Simulation summary

formula	symmetry	case	theory	result
Ba$_{2}$Sb$_{2}$O$_{2}$Se$_{3}$	#12	121Sb Mössbauer resonance	r2SCAN+rVV10	chemical isomer shift of antimony with respect to InSb -5.39 mm/s; nuclear quadrupole coupling constant of antimony 10.45 mm/s; EFG V$_{zz}$ (Sb) -23.8 ×10²¹ V/m²; Sb-site field-gradient asymmetry parameter 0.02
AmCl3	P63/m	-	r2SCAN meta-GGA	valence band effective density of states N$_{v}$ at 300 K 7.9e+19 cm⁻³; energy separation to the next valence band of the same spin 0.05 eV; energy separation between the spin-up and spin-down valence-band maxima 0.91 eV
Rb3NaSc2Cl9	P-3m1, #164	-	HSE06 hybrid DFT	theoretical band gap 0.00 eV
Sc2Pd3Si	P63/mmc	-	r2SCAN meta-GGA	E$_{f}$ -0.88 eV per atom
KAsP$_{2}$O$_{8}$	#147	-	r2SCAN + SOC	valence-band spin splitting 0.00 meV; spin-splitting coefficient α$_{VB}$ 0.00 eV Å; conduction band spin-splitting energy 0.00 meV; coefficient α of the linear-in-k spin splitting in the conduction band 0.00 eV Å
LaCo$_{3}$Si$_{7}$ (lanthanum cobalt silicide)	#167	-	r2SCAN meta-GGA	E$_{f}$ -0.37 eV per atom
CrNiSb$_{2}$ (chromium nickel antimonide)	#164	-	HSE06 hybrid DFT	theoretical band gap 0.00 eV
alpha-cobalt dicyanamide	-	-	r2SCAN meta-GGA	Curie temperature 25 K; mean-field transition temperature T$_{MF}$ 33 K; Curie-Weiss temperature θ$_{CW}$ 33 K; magnon bandwidth 12 meV; quadratic spin-wave dispersion coefficient 32 meV Å²; exchange stiffness A 0.25 pJ/m